HSE06 gives Ga2Te5 in I4/m a V/N of 32.3 Å^3/atom.